Computed values

PBEsol gives polar o-ZrO2 with 6.25% of the cations replaced by Gd and 1.56% of the O sites left vacant as compensation (Zr30Gd2O63 SQS (one configuration), (001) film, in-plane strain -1% biaxial, single domain, long axis labelled 1, polarization axis labelled 3 with its sense taken from the fluorite parent) (remark: not checked against measurements) an elastic constant C11 of 364 GPa, an elastic constant C22 of 375 GPa, an elastic constant C33 of 388 GPa, an elastic constant C23 of 141 GPa, an elastic constant C13 of 128 GPa and an elastic constant C12 of 169 GPa.
PBEsol predicts that wz-Al0.75Sc0.25N:Ca,Zr with 8.33% Ca and 8.33% Zr as percentages of all cation sites (unstressed single-domain crystal, disorder represented by a single Al28Sc12Zr4Ca4N48 quasirandom cell) (remark: not checked against measurements) has an elastic constant C11 of 260 GPa, an elastic constant C12 of 145 GPa, an elastic constant C13 of 128 GPa, an elastic constant C33 of 164 GPa and an elastic constant C44 of 89 GPa.
r2SCAN predicts that polar orthorhombic (Pca21) Hf0.5Zr0.5O2 with Sr on 3.12% of the cation sites and compensating vacancies on 1.56% of the O sites ((001) film at 0% biaxial strain, one quasi-random Zr16Hf15SrO63 cell, single domain, axis 1 the long one and 3 along the polarization as counted from fluorite) (remark: not checked against measurements) has an elastic constant C11 of 353 GPa, an elastic constant C22 of 377 GPa, an elastic constant C33 of 376 GPa, an elastic constant C23 of 123 GPa, an elastic constant C13 of 106 GPa and an elastic constant C12 of 135 GPa.
r2SCAN+rVV10 predicts that polar orthorhombic (Pca21) Hf0.5Zr0.5O2 with V on 6.25% of the cation sites and N on 3.12% of the anion sites (mechanically free, single Hf15Zr15V2O62N2 SQS, monodomain, long axis as 1, polarization as 3, sign of P taken from the fluorite reference) (remark: not checked against measurements) has an elastic constant C11 of 320 GPa, an elastic constant C22 of 379 GPa, an elastic constant C33 of 377 GPa, an elastic constant C23 of 122 GPa, an elastic constant C13 of 91 GPa and an elastic constant C12 of 120 GPa.
r2SCAN+rVV10 gives polar orthorhombic (Pca21) Hf0.5Zr0.5O2 with Cd on 6.25% of the cation sites and compensating vacancies on 3.12% of the O sites (stress-free, one quasi-random Hf15Zr15Cd2O62 cell, single domain, axis 1 the long one and 3 along the polarization as counted from fluorite) (remark: not checked against measurements) an elastic constant C11 of 362 GPa, an elastic constant C22 of 365 GPa, an elastic constant C33 of 372 GPa, an elastic constant C23 of 128 GPa, an elastic constant C13 of 120 GPa and an elastic constant C12 of 147 GPa.
LDA gives polar orthorhombic (Pca21) HfO2 with Nb on 6.25% of the cation sites and N on 3.12% of the anion sites (stress-free, one quasi-random Hf30Nb2O62N2 cell, single domain, axis 1 the long one and 3 along the polarization as counted from fluorite) (remark: not checked against measurements) an elastic constant C11 of 426 GPa, an elastic constant C22 of 418 GPa, an elastic constant C33 of 410 GPa, an elastic constant C23 of 142 GPa, an elastic constant C13 of 134 GPa and an elastic constant C12 of 168 GPa.
PBEsol predicts that wurtzite AlN with Mg on 16.7% of the cation sites and Si on 16.7% of the cation sites ((0001) film at +3% biaxial strain, one quasi-random Al32Mg8Si8N48 cell, single domain) (remark: not checked against measurements) has an elastic constant C11 of 297 GPa, an elastic constant C12 of 91 GPa, an elastic constant C13 of 102 GPa, an elastic constant C33 of 238 GPa and an elastic constant C44 of 113 GPa.
r2SCAN predicts that polar orthorhombic HfO2 containing Sn on 3.12% of cation sites and uncompensated V_O on 3.12% of O sites (mechanically free, single Hf31SnO62 SQS, monodomain, long axis as 1, polarization as 3, sign of P taken from the fluorite reference) (remark: not checked against measurements) has an elastic constant C11 of 361 GPa, an elastic constant C22 of 386 GPa, an elastic constant C33 of 392 GPa, an elastic constant C23 of 124 GPa, an elastic constant C13 of 104 GPa and an elastic constant C12 of 133 GPa.
r2SCAN predicts that polar o-ZrO2 with 12.5% of the cations replaced by Er and 3.12% of the O sites left vacant as compensation (mechanically free, single Zr28Er4O62 SQS, monodomain, long axis as 1, polarization as 3, sign of P taken from the fluorite reference) (remark: not checked against measurements; a more distorted form of the stress-free polar phase is lower) has an elastic constant C11 of 332 GPa, an elastic constant C22 of 362 GPa, an elastic constant C33 of 374 GPa, an elastic constant C23 of 129 GPa, an elastic constant C13 of 111 GPa and an elastic constant C12 of 137 GPa.
r2SCAN predicts that wurtzite Al0.67Sc0.33N with Mg on 6.25% of the cation sites and compensating vacancies on 2.08% of the N sites (unstressed single-domain crystal, disorder represented by a single Al29Sc16Mg3N47 quasirandom cell) (remark: not checked against measurements) has an elastic constant C11 of 284 GPa, an elastic constant C12 of 138 GPa, an elastic constant C13 of 122 GPa, an elastic constant C33 of 185 GPa and an elastic constant C44 of 94 GPa.
PBEsol gives polar o-Hf0.5Zr0.5O2 with 6.25% of the cations replaced by Ca and 3.12% of the O sites left vacant as compensation (Hf15Zr15Ca2O62 SQS (one configuration), (001) film, in-plane strain 0% biaxial, single domain, long axis labelled 1, polarization axis labelled 3 with its sense taken from the fluorite parent) (remark: not checked against measurements) an elastic constant C11 of 344 GPa, an elastic constant C22 of 357 GPa, an elastic constant C33 of 362 GPa, an elastic constant C23 of 125 GPa, an elastic constant C13 of 116 GPa and an elastic constant C12 of 142 GPa.
r2SCAN+rVV10 gives polar o-HfO2 with 3.12% of the cations replaced by Ca and 1.56% of the O sites left vacant as compensation (Hf31CaO63 SQS (one configuration), (111) film, in-plane strain -2% biaxial, single domain, long axis labelled 1, polarization axis labelled 3 with its sense taken from the fluorite parent) (remark: not checked against measurements) an elastic constant C11 of 440 GPa, an elastic constant C22 of 414 GPa, an elastic constant C33 of 400 GPa, an elastic constant C23 of 140 GPa, an elastic constant C13 of 142 GPa and an elastic constant C12 of 181 GPa.
LDA predicts that wz-AlN:Sr,Sn with 4.17% Sr and 4.17% Sn as percentages of all cation sites (unstressed single-domain crystal, disorder represented by a single Al44Sr2Sn2N48 quasirandom cell) (remark: not checked against measurements) has an elastic constant C11 of 353 GPa, an elastic constant C12 of 137 GPa, an elastic constant C13 of 113 GPa, an elastic constant C33 of 335 GPa and an elastic constant C44 of 101 GPa.
LDA gives wz-AlN:Zn,Ti with 12.5% Zn and 12.5% Ti as percentages of all cation sites (unstressed single-domain crystal, disorder represented by a single Al36Zn6Ti6N48 quasirandom cell) (remark: not checked against measurements) an elastic constant C11 of 349 GPa, an elastic constant C12 of 151 GPa, an elastic constant C13 of 127 GPa, an elastic constant C33 of 290 GPa and an elastic constant C44 of 97 GPa.
r2SCAN+rVV10 predicts that wz-AlN:Mg,W with 25% Mg and 8.33% W as percentages of all cation sites (unstressed single-domain crystal, disorder represented by a single Al32Mg12W4N48 quasirandom cell) (remark: not checked against measurements) has an elastic constant C11 of 301 GPa, an elastic constant C12 of 121 GPa, an elastic constant C13 of 105 GPa, an elastic constant C33 of 247 GPa and an elastic constant C44 of 93 GPa.
PBEsol predicts that the polar o-phase of ZrO2 (Pca2₁) (single-domain (011) epitaxial film at -2% in-plane biaxial strain, 1 ∥ long axis, 3 ∥ polarization defined relative to the fluorite phase) (remark: not checked against measurements) has an elastic constant C11 of 420 GPa, an elastic constant C22 of 406 GPa, an elastic constant C33 of 375 GPa, an elastic constant C23 of 139 GPa, an elastic constant C13 of 137 GPa and an elastic constant C12 of 178 GPa.
PBEsol predicts that wz-AlN:Ca,Zr with 16.7% Ca and 16.7% Zr as percentages of all cation sites ((0001) growth plane, -1% biaxial strain, one quasi-random Al32Ca8Zr8N48 simulation cell, free of domain walls) (remark: not checked against measurements) has an elastic constant C11 of 258 GPa, an elastic constant C12 of 133 GPa, an elastic constant C13 of 118 GPa, an elastic constant C33 of 220 GPa and an elastic constant C44 of 69 GPa.
HSE06 gives erbium-doped wurtzite AlN (33.3% of cation sites) (unstressed single-domain crystal, disorder represented by a single Al32Er16N48 quasirandom cell) (remark: not checked against measurements) an elastic constant C11 of 266 GPa, an elastic constant C12 of 132 GPa, an elastic constant C13 of 123 GPa, an elastic constant C33 of 228 GPa and an elastic constant C44 of 82 GPa.
PBEsol predicts that ZrO2 (polar orthorhombic, No. 29) doped with Ga and Ta on 3.12% and 3.12% of the cation sites respectively (mechanically free, single Zr30GaTaO64 SQS, monodomain, long axis as 1, polarization as 3, sign of P taken from the fluorite reference) (remark: not checked against measurements) has an elastic constant C11 of 343 GPa, an elastic constant C22 of 367 GPa, an elastic constant C33 of 364 GPa, an elastic constant C23 of 123 GPa, an elastic constant C13 of 104 GPa and an elastic constant C12 of 133 GPa.
r2SCAN gives polar orthorhombic (Pca21) HfO2 with Gd on 6.25% of the cation sites and Nb on 6.25% of the cation sites (stress-free, one quasi-random Hf28Gd2Nb2O64 cell, single domain, axis 1 the long one and 3 along the polarization as counted from fluorite) (remark: not checked against measurements) an elastic constant C11 of 358 GPa, an elastic constant C22 of 401 GPa, an elastic constant C33 of 391 GPa, an elastic constant C23 of 129 GPa, an elastic constant C13 of 105 GPa and an elastic constant C12 of 137 GPa.
PBEsol predicts that polar orthorhombic (Pca21) ZrO2 with Ba on 3.12% of the cation sites and compensating vacancies on 1.56% of the O sites ((001) film at 0% biaxial strain, one quasi-random Zr31BaO63 cell, single domain, axis 1 the long one and 3 along the polarization as counted from fluorite) (remark: not checked against measurements) has an elastic constant C11 of 345 GPa, an elastic constant C22 of 339 GPa, an elastic constant C33 of 341 GPa, an elastic constant C23 of 114 GPa, an elastic constant C13 of 106 GPa and an elastic constant C12 of 133 GPa.
r2SCAN+rVV10 predicts that Pca2₁ HfO2 with 12.5% Ce on the cation sites (Hf28Ce4O64 SQS (one configuration), (001) film, in-plane strain +2% biaxial, single domain, long axis labelled 1, polarization axis labelled 3 with its sense taken from the fluorite parent) (remark: not checked against measurements) has an elastic constant C11 of 247 GPa, an elastic constant C22 of 367 GPa, an elastic constant C33 of 347 GPa, an elastic constant C23 of 116 GPa, an elastic constant C13 of 74 GPa and an elastic constant C12 of 83 GPa.
LDA predicts that B4 AlN with 8.33% P occupancy of the anion site (single-domain configuration, supercell of Al48P4N44, σ_ij = 0 for all components) (remark: not checked against measurements) has an elastic constant C11 of 356 GPa, an elastic constant C12 of 136 GPa, an elastic constant C13 of 101 GPa, an elastic constant C33 of 349 GPa and an elastic constant C44 of 102 GPa.
r2SCAN gives wurtzite Al0.67Sc0.33N with La on 16.7% of the cation sites ((0001) film at -2% biaxial strain, one quasi-random Al24Sc16La8N48 cell, single domain) (remark: not checked against measurements) an elastic constant C11 of 213 GPa, an elastic constant C12 of 129 GPa, an elastic constant C13 of 117 GPa, an elastic constant C33 of 223 GPa and an elastic constant C44 of 60 GPa.